crystal & symmetry & case & theory & remark & surface energy per unit area [J m-2] \\
\hline
(100)-oriented tetragonal ZrTaSi surface & P4/nmm, No. 129 & t$_{film}$ = 5.7 Å & r²SCAN+SOC & doubtful: it includes the strain energy of another functional's geometry & 2.6 \\
(110)-oriented tetragonal Ir$_{5}$Pt surface & P4/mmm, No. 123 & t$_{film}$ = 3.8 Å & N12 & doubtful: it includes the strain energy of another functional's geometry & 2.9 \\
Cs2AuMnBr6 & I4/mmm & (100) surface, 3.9 Å film & r²SCAN+rVV10 & doubtful: it includes the strain energy of another functional's geometry & 0.2 \\
TiTa6Nb2 & P-3m1 & (10-10) surface, 8.0 Å film & HSE & doubtful: it includes the strain energy of another functional's geometry & 2.8 \\
(010)-oriented orthorhombic Rh$_{3}$CuZn$_{2}$ surface & Cmmm, No. 65 & t$_{film}$ = 18.9 Å & WC & doubtful: it includes the strain energy of another functional's geometry & 2.2 \\
(100)-oriented tetragonal Ti$_{5}$In$_{2}$Bi surface & I4/mmm, No. 139 & t$_{film}$ = 8.4 Å & r²SCAN & - & 1.4 \\
(100)-oriented tetragonal RbMgBi surface & P4/nmm, No. 129 & t$_{film}$ = 7.4 Å & LDA & doubtful: it includes the strain energy of another functional's geometry & 0.5 \\
(110)-oriented tetragonal Nb$_{4}$Mo surface & I4/m, No. 87 & t$_{film}$ = 10.3 Å & HSE & doubtful: it includes the strain energy of another functional's geometry & 2.5 \\
CoPdSb2 & P-3m1 & (10-10) surface, 17.1 Å film & rev-vdW-DF2 & doubtful: it includes the strain energy of another functional's geometry & 1.1 \\
(11$\bar{2}$0)-oriented rhombohedral Hf$_{2}$ZrNbN$_{4}$ surface & R$\bar{3}$m, No. 166 & t$_{film}$ = 6.3 Å & PET-OMat-S (machine-learned potential) & - & 2.2 \\
(11$\bar{2}$0)-oriented rhombohedral BaCa$_{2}$Mg$_{2}$In$_{2}$ surface & R$\bar{3}$m, No. 166 & t$_{film}$ = 5.1 Å & HSE & doubtful: it includes the strain energy of another functional's geometry & 0.6 \\
(110)-oriented tetragonal MgYAu$_{2}$ surface & P4/mmm, No. 123 & t$_{film}$ = 9.6 Å & r²SCAN & - & 0.9 \\
Hf4TaN4 & I4/m & (001) surface, 6.8 Å film & PET-OMat-S (machine-learned potential) & - & 1.3 \\
(100)-oriented tetragonal Hg$_{2}$ZnTe$_{3}$ surface & I$\bar{4}$m2, No. 119 & t$_{film}$ = 4.5 Å & GGA-PBEsol & - & 0.2 \\
(110)-oriented orthorhombic InGaSb$_{2}$ surface & Pmc2$_{1}$, No. 26 & t$_{film}$ = 11.6 Å & HISS & doubtful: it includes the strain energy of another functional's geometry & 0.4 \\
(010)-oriented triclinic LiC$_{2}$HO$_{2}$ surface & P$\bar{1}$, No. 2 & t$_{film}$ = 4.7 Å & N12 & - & 0.2 \\
La3ScZn4 & P4/mmm & (110) surface, 12.3 Å film & r²SCAN & - & 0.9 \\
(110)-oriented tetragonal TiW$_{4}$ surface & I4/m, No. 87 & t$_{film}$ = 19.9 Å & MS-PBEl & doubtful: it includes the strain energy of another functional's geometry & 4.0 \\
powellite (CaMoO$_{4}$) & - & (101) surface plane, t$_{film}$ = 14.2 Å & PET-OMAD-S (machine-learned potential) & - & 0.6 \\
Hf4Ru3Ir & I4/mmm & (100) surface, 6.8 Å film & GGA-PBEsol & - & 2.3 \\
VSiO3 & C2/c & (001) surface, 9.9 Å film & optPBE-vdW & not the ground state; doubtful: it includes the strain energy of another functional's geometry & 1.1 \\
(001)-oriented cubic CoAl surface & P2$_{1}$3, No. 198 & t$_{film}$ = 4.5 Å & LDA & doubtful: it includes the strain energy of another functional's geometry & 2.3 \\
(001)-oriented orthorhombic LaZr$_{2}$Sn surface & Cmcm, No. 63 & t$_{film}$ = 6.6 Å & HSE & doubtful: it includes the strain energy of another functional's geometry & 1.4 \\
(010)-oriented monoclinic VInF$_{3}$ surface & C2/m, No. 12 & t$_{film}$ = 8.0 Å & PET-OMat-S (machine-learned potential) & - & 0.3 \\
(001)-oriented tetragonal Ta$_{2}$Ru surface & I4/mmm, No. 139 & t$_{film}$ = 4.8 Å & r²SCAN & - & 3.7 \\
(11$\bar{2}$0)-oriented rhombohedral MgCdSTe surface & R3m, No. 160 & t$_{film}$ = 8.6 Å & AM05 & doubtful: it includes the strain energy of another functional's geometry & 0.3 \\
InBN2 & I-42d & (110) surface, 9.5 Å film & SevenNet-0+D3(BJ) (machine-learned potential) & - & 1.0 \\
(100)-oriented monoclinic Ca$_{2}$AlF$_{8}$ surface & C2/m, No. 12 & t$_{film}$ = 13.1 Å & r²SCAN & - & 0.7 \\
InSnBi & P3m1 & (11-20) surface, 8.5 Å film & HSE & doubtful: it includes the strain energy of another functional's geometry & 0.3 \\
(0001)-oriented C40 TaGe$_{2}$ surface & P6$_{4}$22, No. 181 & t$_{film}$ = 9.0 Å & GGA-PBEsol & - & 2.0 \\
(001)-oriented orthorhombic Hf$_{2}$CrN$_{3}$ surface & Immm, No. 71 & t$_{film}$ = 13.8 Å & HSE & doubtful: it includes the strain energy of another functional's geometry & 2.8 \\
(11$\bar{2}$0)-oriented rhombohedral InAu$_{2}$Sb surface & R$\bar{3}$m, No. 166 & t$_{film}$ = 6.3 Å & HISS & doubtful: it includes the strain energy of another functional's geometry & 0.7 \\